compound, space group, functional, result
monoclinic GeSb2Se6, "C2/m, #12", r2SCAN+rVV10, formation energy -0.17 eV/atom
monoclinic Zr3MnN5, "P2/m, #10", r2SCAN, lead of parallel spins over the best other order -19 meV per magnetic atom
orthorhombic MgCa2P2, "Cmc21, #36", r2SCAN, calculated band gap 1.76 eV
NiBF6, P-1, r2SCAN+U, density 3.03 g/cm³; energy above competing phases 30 meV/atom
monoclinic Mo2Si2O7, "C2/m, #12", r2SCAN+U, largest atomic moment 1.77 μB; magnetisation 0.00 T; lead of parallel spins over the best other order -11 meV per magnetic atom
hexagonal Rh2MgCaO5, "P63/mmc, #194", r2SCAN, calculated band gap 0.74 eV
cubic Ti4Sr3Si16N28(210) surface, "P-43m, #215", r2SCAN, surface energy 1.79 J/m2
triclinic RuCu2O6, "P-1, #2", r2SCAN, density 3.93 g/cm³; energy above competing phases 101 meV/atom; cohesive energy 4.12 eV/atom
tetragonal Mn2YGe2, "I4/mmm, #139", r2SCAN, net magnetic moment 0.00 μB/atom
Au2CmBr5, Pmmn, r2SCAN+rVV10, calculated least direct gap 1.49 eV
orthorhombic VFe3O6, "Ibca, #73", r2SCAN+U, shear modulus 83 GPa; Young's modulus 219 GPa
trigonal GaInSe, "P-3m1, #164", r2SCAN+rVV10, calculated band gap 0.00 eV